Calculated properties

Q: What does rev-vdW-DF2 give for solid Fe(C5H4SiMe3)2 (C5H4SiMe3 has SMILES C[Si](C)(C)c1cc[cH-]c1) (molecular crystal, space group P21/c, Z = 2 in the primitive cell) (remark: this method missed its lab check on differences between like compounds)?
A: The zero-point energy change on sublimation is -4.5 kJ/mol.

Task: estimate the rev-vdW-DF2 result for solid C3H6NSb (SMILES [CH3][Sb]([CH3])[C]#N) (molecular crystal, space group C2/c, Z = 4 in the primitive cell) (remark: this method missed its lab check on differences between like compounds).
Answer: zero-point energy change on sublimation -2.6 kJ/mol

Task: estimate the rev-vdW-DF2 result for solid Re(C6H5O)(CO)3 (C6H5O has SMILES [O-]C=C1C=CC=C1) (molecular crystal, space group P21/c, Z = 4 in the primitive cell) (remark: this method missed its lab check on differences between like compounds).
Answer: zero-point energy change on sublimation -4.2 kJ/mol